Computed values

When CdGeNAs (space group P3m1) is calculated with PBE0, the computed minimum direct band gap is 1.116 eV.
We ran HSE06@PBE on HfZrO<sub>4</sub> (space group Pc) and found that its computed minimum direct band gap is 5.734 eV.